First-principles data

When MgNiO3 (No. 62) is calculated with PBEsol, the D(E) averaged from about 0.4 eV below to about 0.4 eV above EF is 0.426 states/eV per atom.